Computed values

BiSbTe₃ in R3m, #160 by r²SCAN+D3 => energy of formation -0.20 eV per atom
IrPdTh in I4/mmm, #139 by r²SCAN => energy of formation -0.94 eV per atom
CuZrIO6 in P312 by HSE06+D3 => energy of formation -1.11 eV per atom
Na₂Mg(SO₃)₂·2H₂O in P-1, #2 by HSE06+D3 => energy of formation -1.62 eV per atom
technetium trioxide fluoride (TcO₃F) in P2₁/c, #14 by r²SCAN+rVV10 => energy of formation -1.61 eV per atom
FePdF6 in C2/m by r²SCAN+U => energy of formation -2.01 eV per atom
LiTcNF5 in P-1 by r²SCAN => energy of formation -2.26 eV per atom
cobalt phosphosulphide (CoPS) in Pca2₁, #29 by r²SCAN+rVV10 => energy of formation -0.65 eV per atom